DFT results

With r2SCAN+rVV10, we obtain for NiScAlS4 (space group P4_122) a mass density of 3.29 g/cm³, a formation energy with respect to competing phases of 29 meV per atom and an atomisation energy per atom of 4.95 eV/atom.